crystal & symmetry & theory & result \\
\hline
MgNb$_2$Co$_3$Sb$_3$ & Cc, no. 9 & DFT (r2SCAN) & electron m* at 6° relative to [101] 1.4 m_0; electron effective mass m$_e$* along the b direction 1.6 m_0; electron m* at 6° relative to [10$\bar{1}$] 5.1 m_0 \\
TlPdUSe$_3$ & Cmcm, no. 63 & r2SCAN+rVV10 & electron effective mass along a 1.4 m_0; electron effective mass m$_e$* along the b direction 7.2 m_0; electron effective mass m$_e$* along the c direction 15 m_0 \\
Zn$_3$(AsO$_4$)$_2$ & P2$_1$/c, no. 14 & DFT (r2SCAN) & conduction-band effective mass at 7° from the a axis 0.33 m_0; electron effective mass m$_e$* along the b direction 0.37 m_0; m$_e$* at 7° from the ab-plane normal 0.38 m_0 \\
C$_{10}$H$_{12}$CuN$_6$S$_2$ & P2$_1$/c, no. 14 & r2SCAN+rVV10 & m$_e$* along [10$\bar{1}$] 8.0 m_0 \\